Formula	System	Functional	Remark	Result
CH4 on O-precovered Ru(0001) (quarter monolayer, hcp hollows, 2×2 periodicity)	molecular adsorption, coverage 0.99 nm⁻²	vdW-DF2	not checked against measurements	adsorption energy (negative if bound) -0.19 eV
m-HfO2	Al–F defect pair (Al_Hf–F_i), charge -1, spin 1/2, about C1 symmetry, nucleus: Al with 5 O at 1.83 to 2.13 Å, part of the defect, 3.58 Å from the atom with the most spin	DD-PBE0 on HSE06 geometries	this charge is never the stable one	quadrupole coupling eQVzz/h of ²⁷Al 7.01 MHz; net spin on the atom (in its Voronoi cell) 0.000 electrons
pristine Cu(111)	reaction MoCl5 → MoCl4* + Cl* at a full inhibitor layer of acetic acid (bound by AcOH → C2H3O2* + ½ H2; 6.7 per nm²), in-plane cell area 1.48 nm²	r2SCAN+rVV10	not checked against measurements; the inhibitors move aside, over an unknown barrier	transition-state energy (relative to the separated reactants) -0.13 eV; shift of the transition-state energy by the inhibitor (inhibited less uninhibited surface, each at its best site) 3.45 eV; reaction energy (from the separated reactants to the adsorbed products) -1.44 eV
bare W(110)	reaction Mo(PhEt)2 → C16H19Mo* + H* (by C-H scission; Mo(PhEt)2 = bis(ethylbenzene)molybdenum), 1.13 nm² cell	RPBE//r2SCAN+rVV10	not checked against measurements; a structure isn't fully relaxed	reaction energy (from the separated reactants to the adsorbed products) -0.84 eV
(2×1)-reconstructed silicon (100) surface with one bromine atom bonded to each dimer atom	one impact of a neutral 35 eV Ar atom, incident along the normal, aimed at a point 0.1 Å from the highest Si atom, on a line that passes 0.77 Å from Br 2.1 Å above the top and 0.10 Å from Si at the top, slab at 0 K	r2SCAN+rVV10 on r2SCAN geometries	not checked against measurements; a longer run might end differently; one trajectory, not a mean	lasting energy change (of the relaxed slab and whatever left it, at rest, over the untouched slab and the free projectile) 2.32 eV
(101) surface of α-cristobalite SiO2 with a single-silanol density of 4.9 nm⁻²	C atom (in C9H17N2O3Zr; bonded to 2 H, N and O) of the adsorbed product of the step O-Zr(C5H5)(NMe2)2* + O3 → O-Zr(C5H5)(NMe2)(NMeCH2-OOOH)* (earlier: ZrCp(NMe2)3 binds at O-H and loses NMe2 as HNMe2), coverage 0.61 × 10¹⁴ cm⁻²	HSE06 ΔSCF on r2SCAN+rVV10 geometries	not checked against measurements; the product may have lower forms	core-level C 1s binding-energy shift (relative to C bonded to 3 H and N in gaseous ZrCp(NMe2)3) 1.90 eV
Al(CH3)3_ads → Al(CH3)2_ads + CH3_ads on CuAl2(001) (θ phase, Al termination, 21.9 preadsorbed Cu/nm²)	slab cell with a surface area of 1.46 nm²	rev-vdW-DF2	this method missed its lab check on clean surfaces' barriers; the layer has a lower arrangement that the search missed; the barrier may be too high, as the path starts above the reactants' lowest state; the surface itself rearranges; counts from the reactant's rearranged layer; the top may be too high, as its layer is in a higher form than the reactant's; the layer is metastable	energy of the transition state relative to the gas-phase reactant -1.11 eV; energy of the transition state less that on the clean surface, both relative to the gas -0.29 eV
underdense amorphous InGaZnO4 of density 5.53 g/cm³	O atom (of those within 4 Å) whose 1s level changes most at interstitial H (charge -1)	LAK ΔSCF on r2SCAN geometries	not checked against measurements; a learned potential made the glass; without the cell's charged background, about 0.2 eV higher per unit of positive charge; some sites include a lasting rearrangement of the glass; most sites probably have a lower form	core-level O 1s binding-energy shift (relative to its element's mean in the defect-free film, mean over 31 sites) -0.42 eV; core-level O 1s binding-energy shift (relative to its element's mean in the defect-free film, lowest of 31 sites) -1.12 eV; core-level O 1s binding-energy shift (relative to its element's mean in the defect-free film, highest of 31 sites) 0.17 eV; core-level O 1s binding-energy shift (relative to its element's mean in the defect-free film, mean over the 3 sites where it's bonded to 1 Ga and 2 Zn) -0.40 eV; core-level O 1s binding-energy shift (relative to its element's mean in the defect-free film, mean over the 4 sites where it's bonded to 2 In and 1 Ga) -0.47 eV; core-level O 1s binding-energy shift (relative to its element's mean in the defect-free film, mean over the 4 sites where it's bonded to 2 In, 1 Ga and 1 Zn) -0.05 eV